AlH(CH3)2* + Ti(CH3)Cl3* -> AlH(CH3)2Cl* + Ti(CH3)Cl2* on Al-terminated Al3Ti (110) / rev-vdW-DF2 / Ti-Cl distance in the transition state (breaking bond): 3.48 Å / Al-Cl distance in the transition state (forming bond): 3.15 Å / magnitude of the transition state's imaginary frequency (rigid slab): 57 cm-1 / net Bader charge on the adsorbate in the transition state: -2.29 e / zero-point correction to the forward barrier: -0.03 eV